Simulation summary

Formula & Space group & System & Method & Remark & Result \\
\hline
YSc$_{2}$Cu(110) & Cmcm & 12.7 Å film & r²SCAN & - & N(E) within ~0.2 eV of E$_{F}$ 1.126 states/eV per atom \\
LaAu2ZnGa2 & P-3m1 & (11-20) surface, 4.4 Å film & HSE06 & - & N(E) within ~0.2 eV of E$_{F}$ 0.579 states/eV per atom \\
Ga$_{2}$SeS & P2/m & ultrathin sheet, 1 layer & LDA & - & electron effective mass m* 0.19 mₑ \\
SrMg$_{2}$Cu$_{2}$Sn$_{2}$ & R$\bar{3}$m & Ag dopant on a Mg site, 1 in 8 & SG4 & - & N(E) within ~0.4 eV of E$_{F}$ 0.244 states/eV per atom \\
Cu3Au-type Ni$_{3}$In & - & - & LDA & doubtful: the average over energy may be far from the value at the Fermi level itself, and can even change the other way & degree of spin polarisation around E$_{F}$ -27.84 % \\
TaV$_{3}$Te$_{8}$ & P$\bar{6}$m2 & Se dopant on a Te site (site 4 of 4), 1 in 24 & HSE06+D3(BJ) & doubtful: it includes the strain energy of another functional's geometry & substitutional energy -0.57 eV \\
MgZnGeSi2O8 & Cm & - & rigid-ion Morse (force field) & - & polycrystalline shear modulus in the Voigt-Reuss-Hill approximation 84.10 GPa; VRH Young's modulus 210.2 GPa; frequency of the highest optical mode at Γ in the computed cell 943.8 cm⁻¹; excess enthalpy over a mechanical mixture of C2/m Zn$_{2}$GeSi$_{2}$O$_{8}$ and C2/m Mg$_{2}$GeSi$_{2}$O$_{8}$ 0.286 meV atom⁻¹; Poisson's ratio (Voigt–Reuss–Hill average) 0.250; polycrystalline longitudinal elastic wave velocity v$_{l}$ 7.679 km s⁻¹ \\
ZrGa2-type TiAl$_{2}$ & - & Pt dopant on an Al site (site 1 of 3), 1 in 24 & PET-OMAD-S (machine-learned potential) & - & substitutional energy -1.27 eV \\
Cs$_{2}$ZnPo$_{2}$ & C2/c & - & PBEsol & - & cell parameter a 10.73 angstrom; cell length b 15.37 angstrom; length of lattice vector c 7.296 angstrom \\
La2NiGaSi2 & Imm2 & - & PBEsol & without LO-TO splitting & ω$_{max}$(Γ) 335 cm⁻¹ \\
HfNbRh$_{6}$ & P$\bar{6}$m2 & Ru dopant on a Rh site (site 2 of 2), 1 in 18 & r²SCAN & - & N(E) within ~0.4 eV of E$_{F}$ 0.793 states/eV per atom \\
Ag$_{3}$InSn$_{2}$(010) & Cmcm & 4.3 Å film & r²SCAN & - & workfunction 4.23 eV \\